compound	symmetry	system	theory	remark	result
Ti2AlC	P6_3/mmc	interstitial Co atom	PBEsol on r2SCAN geometries	not checked against measurements	impurity formation energy of Co with μ_Co = E_bulk(Co) 0.66 eV
amorphous Si36F8O68 representing fluorosilicate glass (SiOF) with 7 at.% F	-	one HCl molecule, deepest energy well in a single cell, centered 3.05 Å from the closest atom of the undisturbed matrix, with a closest contact of 2.02 Å between H and O	PBE0-D3(BJ) on r2SCAN+rVV10 geometries	not checked against measurements; the glass is a bond-switching model	solution energy (relative to the free gas, negative if bound) -0.37 eV
densified amorphous SiO2	-	one N2 molecule, at one cell's lowest site, centred 2.83 Å from the nearest atom of the undisturbed glass, closest contact N to O 2.70 Å	r2SCAN on r2SCAN+rVV10 geometries	not checked against measurements; the glass is a bond-switching model	solution energy (relative to the free gas, negative if bound) 0.33 eV
CoSi	P2_13	F trapped at a vacancy of Co, F coordinated by 1 Si, vacancy formation energy included, F referenced to F2 gas and removed Co to elemental Co	r2SCAN+rVV10 on rescaled r2SCAN geometries	not checked against measurements	dissolution energy neglecting zero-point vibrations 1.18 eV; solution energy including r2SCAN zero-point energy 1.20 eV